Computed values

When Y<sub>2</sub>MnRuO<sub>6</sub> [P2<sub>1</sub>/c] is calculated with DFT (r2SCAN), the mass density is 6.43 g/cm3 and the E<sub>coh</sub> per atom is 6.20 eV atom⁻¹.
When Li<sub>2</sub>CuSb [F-43m] is calculated with DFT (r2SCAN), the mass density is 5.30 g/cm3, the energy relative to the most stable decomposition products is 33 meV per atom and the E<sub>coh</sub> per atom is 2.87 eV atom⁻¹.
We ran DFT (r2SCAN) on La2MgPd2 [P4/mbm] and found that its mass density is 6.83 g/cm3, its energy relative to the most stable decomposition products is -4 meV per atom, its E<sub>coh</sub> per atom is 4.29 eV atom⁻¹ and its DOS(E<sub>F</sub>) is 0.66 per eV per atom.
When Re<sub>3</sub>NiB [P6<sub>3</sub>/mmc] is calculated with DFT (r2SCAN), the mass density is 16.71 g/cm3, the energy relative to the most stable decomposition products is 329 meV per atom, the E<sub>coh</sub> per atom is 6.59 eV atom⁻¹ and the DOS(E<sub>F</sub>) is 0.62 per eV per atom.
When Ag2HgCl6 [I41/amd] is calculated with r²SCAN+rVV10, the mass density is 3.71 g/cm3, the E<sub>coh</sub> per atom is 2.21 eV atom⁻¹ and the DOS(E<sub>F</sub>) is 0.287 per eV per atom.
When CuZrF6 [I4/mmm] is calculated with DFT (r2SCAN), the mass density is 3.42 g/cm3, the energy relative to the most stable decomposition products is 51 meV per atom and the E<sub>coh</sub> per atom is 5.02 eV atom⁻¹.
When CsCuCl<sub>2</sub> [I4/mcm] is calculated with r²SCAN+rVV10, the mass density is 3.53 g/cm3, the energy relative to the most stable decomposition products is 40 meV per atom and the E<sub>coh</sub> per atom is 3.36 eV atom⁻¹.
We ran DFT-PBE on Zn<sub>2</sub>Sc<sub>2</sub>(CN<sub>2</sub>)<sub>5</sub> [P-1] and found that its mass density is 2.87 g/cm3, its energy relative to the most stable decomposition products is 57 meV per atom and its E<sub>coh</sub> per atom is 5.78 eV atom⁻¹.